Calculated properties

beta-Ga₂O₃ [C2/m, #12], Ca–Ga complex (Ca(Ga)–Gaᵢ), charge +1, spin 1/2, on the Ga site with 6 O at a mean 2.00 Å, about C1 symmetry, nucleus: Ca with 6 O at 2.16 to 2.30 Å, part of the defect, 5.9 Å from the atom with the most spin by r2SCAN on HSE06 geometries (remark: this charge is never the stable one) => ⁴³Ca nuclear quadrupole coupling constant -3.11 MHz, Voronoi atomic spin population ρ 0.000 electrons